According to r2SCAN, Cu$_3$Ni in Pm-3m has a unscreened plasma energy of free electrons of 6.22 eV, a lowest plasmon of 5.44 eV, a plasmonic quality −ε1/ε2 at 633 nm of 0.31, a sunlight absorbed by an opaque piece of 32 %, a daylight through a 10 nm film of 22 % and a mean interband ε2 from 800 to 2500 nm of 35.